DFT results

Compound, Space group, Case, Functional, Remark, Formation energy per atom [eV per atom]
Ga2In3As4Sb, R3m, -, PBEsol, -, -0.16
AlIn3P2Sb2, Cmm2, -, r2SCAN, -, -0.29
TlLaI, P-3m1, "freestanding sheet, layer count 1", rVV10, -, -1.02
Cu2Ca4S3O3, C2, -, PBEsol, -, -1.77
Pb2Mg2K3Cs, Pm, -, HSE06, -, -0.16
PbO, P63mc, "sheet, 1 layer", HSE06, doubtful: it includes the strain energy of another functional's geometry, -0.97
Ni2VTe3, P21/m, -, LDA, doubtful: it includes the strain energy of another functional's geometry, -0.32
Zn4Cu4Hf, I4/mmm, -, vdW-DF2, doubtful: it includes the strain energy of another functional's geometry, 0.04
Hf2S3Se, P-3m1, "sheet, 1 layer", PET-OMat-S+D3(BJ) (machine-learned potential), -, -1.52
Ta2SiGe3, Amm2, -, r2SCAN, -, -0.19
BiAgMg, P4/nmm, -, HSE06, doubtful: it includes the strain energy of another functional's geometry, -0.18
Zn2Hg3Te5, C2, -, HSE06, -, -0.41